We ran DFT-r2SCAN on InPd2La2 in P4/mbm and found that its calculated band-gap energy is 0.00 eV.

We ran SevenNet-0+D3(BJ) (machine-learned potential) on Zn3CdO4 in R-3m (biaxial ε_∥ = +2%, (0001) plane) and found that its cell volume per atom is 11.0 Å³ per atom.

We ran DFT-PBEsol on CoIr2Fe in Pmmn ((001) plane strained biaxially by +2%, remaining dimensions unchanged) (remark: doubtful) and found that its mean density of states in a window of roughly ±0.2 eV centred on E_F is 1.276 states/eV per atom and its strain energy is 20.33 meV/atom.

We ran r2SCAN+D3(BJ) on V2Se3 in C2/m (-0.8% uniaxial strain parallel to [010]) and found that its cell length a is 13.03 angstrom, its lattice constant b is 3.171 angstrom, its unit-cell parameter c is 11.38 angstrom, its mass density is 5.838 g/cm3, its average nearest-neighbor distance is 2.455 angstrom and its smallest first-neighbour distance of selenium is 2.420 angstrom.

When GaInB2As4 in Cm (at 10 GPa) is calculated with DFT-HSE06, the lowest photon energy hν with α ≥ 10 μm⁻¹ is 2.913 eV, the reflectance (589 nm) is 31.22 %, the RI at 589 nm is 3.528, the optical extinction coefficient at a wavelength of 589 nm is 0.124, the RI at 193 nm is 2.332 and the optical extinction coefficient at a wavelength of 193 nm is 3.066.

When ZrAl3-type Pd3Mn is calculated with PBEsol+DMFT, the largest lasting magnetic moment of any d shell in the paramagnetic regime is 4.118 μ_B and the largest instantaneous d-electron local moment is 4.195 μ_B.

When FeBa2F6 in I4/mmm (ferromagnetic configuration) is calculated with DFT-r2SCAN, the cell volume per atom is 15.2 Å³ per atom.

When CrRbTeO6 in P312 (at 5 GPa) is calculated with PBEsol0, the largest single-site spin moment (m_max) is 1.140 μ_B.